Calculated properties

Calculations on an N atom (bonded to 2 C and Zr, and to Si of the surface; one of 3 alike) of intact adsorbed Zr(NMe2)4 on bare (0001) β-Si3N4 (surface coverage 0.67 nm⁻²) with HSE06 ΔSCF on r2SCAN+rVV10 geometries (remark: its lab check passed, but had no case like this; the surface is metastable, as it has a lower form; partly dissociated, with a bond stretched by over 18%) yield a N 1s BE (vs. E_vac of the adsorbate-free surface, one-point calibration to experiment) of 404.70 eV and a ΔE_B(N 1s) relative to the substrate line of 2.05 eV.